Calculated properties

At the DFT (PBEsol) level, spinel MnLu2S4 (+0.5% strain applied along the [110] axis) shows a highest spin magnetic moment among all atomic sites of 4.220 Bohr magnetons, a total energy per atom referenced to zero strain of 0.107 meV atom⁻¹ and a longitudinal stress in uniaxial tension (+) or compression (−) of 0.362 GPa. According to DFT (r2SCAN), vanadium(III) chloride (VCl3) in R-3, #148 (remark: not the ground state) has a highest spin magnetic moment among all atomic sites of 1.755 Bohr magnetons.